{"formula": "Co4GeB", "sg": "#62", "xc": "DFT-r2SCAN", "calculated band gap Eg [eV]": 0.00}
{"formula": "CsZnP", "sg": "#64", "case": "temperature: 300", "xc": "Boltzmann equation in r2SCAN+rVV10", "average lattice thermal conductivity at 300 K (r2SCAN+rVV10) [W/m·K]": 1.46, "smallest eigenvalue of the κL tensor at 300 K (r2SCAN-BTE) [W/m·K]": 0.89, "κph anisotropy ratio (max/min, 300 K, r2SCAN-BTE)": 1.99, "average phonon linewidth-to-frequency ratio at 300 K from the Boltzmann transport equation with r2SCAN [%]": 3.25, "wave-like tunneling fraction of the lattice thermal conductivity at 300 K from the Boltzmann transport equation with r2SCAN [%]": 6.84}
{"formula": "LaSeS", "sg": "#14", "case": "start: HSE06", "xc": "G0W0 from HSE06 (with r2SCAN's spin-orbit coupling added)", "min. Eg^dir (G0W0+SOC, HSE06 start) [eV]": 1.99, "difference between the lowest direct and fundamental band gaps (E_dir − Eg) from G₀W₀ on top of HSE06, including SOC [eV]": 1.33}
{"formula": "BaAg2O2", "sg": "I41/amd", "case": "carriers: electrons", "xc": "full matrix elements in PBEsol, on HSE06's bands", "μe from full e–ph matrix elements [cm2/V·s]": 14}
{"formula": "HgGa4As4Te", "sg": "#1", "xc": "r2SCAN+rVV10", "E_f [eV/atom]": -0.33}
{"formula": "NaTlGa2Te4", "sg": "P4/mcc", "case": "temperature: 600, bands: hse06, doping: 21", "xc": "r2SCAN's bands fitted to HSE06's (with spin-orbit coupling)", "HSE06+SOC band gap of the bands used (negative for band overlap) [eV]": 1.24}
{"formula": "Mg2BN2Cl", "sg": "#194", "xc": "DFT-HSE06", "calculated band gap Eg [eV]": 4.36}
{"formula": "Ca2Cu3Zn8Al6", "sg": "Cmcm", "case": "(130) surface", "xc": "DFT-r2SCAN", "γ_surf [J/m^2]": 1.15}
{"formula": "Fe3Co2Al", "sg": "#123", "xc": "phonons alone in PBEsol, with the spins held in order, at 300 K", "electron-phonon resistivity ρe-ph at T = 300 K [μΩ·cm]": 11.40, "electronic mean free path ℓ (300 K, phonon scattering only) [nm]": 15.3}
{"formula": "Ti3Si", "sg": "#194", "xc": "DFT-r2SCAN", "E_f [eV/atom]": -0.47}
{"formula": "Nb6IrSi", "sg": "#200", "case": "(221) surface", "xc": "DFT-r2SCAN", "γ_surf [J/m^2]": 2.50}
{"formula": "Tm3Ag3Sb4", "sg": "I-43d", "xc": "r2SCAN+rVV10", "cell volume per atom [Å³/atom]": 23.4}
{"formula": "TaSe3", "sg": "#11", "xc": "r2SCAN+rVV10", "magnetization M [μB/atom]": 0.00}
{"formula": "Ir3Ga4Al", "sg": "#118", "case": "(110) surface", "xc": "DFT-r2SCAN", "γ_surf [J/m^2]": 1.85}
{"formula": "Na4CaBi2", "sg": "#122", "case": "(102) surface", "xc": "r2SCAN+rVV10", "γ_surf [J/m^2]": 0.33}
{"formula": "defect chalcopyrite HgAl2Te4", "xc": "DFT-r2SCAN", "ion-clamped dielectric constant (r²SCAN)": 8.26}
{"formula": "pyrite-type MgSe2", "xc": "DFT-r2SCAN", "remark": "with a line 82% as strong at 246 cm⁻¹", "ν of the most intense IR absorption [cm-1]": 233}
{"formula": "TiTa2Nb3Sn2", "sg": "#5", "xc": "DFT-r2SCAN", "crystallographic density Dx [g/cm³]": 10.39, "energy above the convex hull of competing phases [meV atom⁻¹]": 38, "cohesive energy [eV/atom]": 5.99, "density of states at the Fermi level [per eV per atom]": 1.28}
{"formula": "NiSc2RuTe2", "sg": "#122", "xc": "r2SCAN+rVV10", "crystallographic density Dx [g/cm³]": 7.16, "energy above the convex hull of competing phases [meV atom⁻¹]": 91, "cohesive energy [eV/atom]": 5.03}
{"formula": "Na2NbSe3", "sg": "#12", "case": "(10-1) surface", "xc": "r2SCAN+rVV10", "γ_surf [J/m^2]": 0.42}
{"formula": "AgFePtO4", "sg": "#10", "xc": "r2SCAN+U", "magnetization M [μB/atom]": 0.00}
{"formula": "Hf3GeO8", "sg": "I-42m", "xc": "DFT-r2SCAN", "bulk modulus K [GPa]": 229}
{"formula": "SnBi3Sb6", "sg": "#160", "case": "start: r²SCAN", "xc": "G0W0 from r2SCAN", "inelastic lifetime τ of 2 eV electrons in the G0W0 approximation [fs]": 17.1, "inelastic mean free path (IMFP) of 2 eV electrons from G₀W₀ [nm]": 13.7, "inelastic lifetime τ of 2 eV holes in the G0W0 approximation [fs]": 9.4, "hole λ_inel (2 eV, G₀W₀) [nm]": 6.4}
{"formula": "Re6OsIr", "sg": "P-3m1", "xc": "time-dependent r2SCAN", "main peak position of the TDDFT energy-loss function [eV]": 29.3}